{"formula": "Ag2MgSiS4", "sg": "I-4", "xc": "r2SCAN meta-GGA", "position of the strongest infrared absorption band [cm⁻¹]": 497, "intensity of the strongest IR band [km/mol]": 1251, "total IR intensity [km/mol]": 2832, "ωLO,max [cm⁻¹]": 534}
{"formula": "FeCuP2O7", "sg": "P1, No. 1", "xc": "r²SCAN+U", "Δa/a0 in percent at a ΔV/V0 of 1%": 0.38, "percent change in lattice parameter b per 1% change in volume": 0.06, "percent change in lattice parameter c per 1% change in volume": 0.66}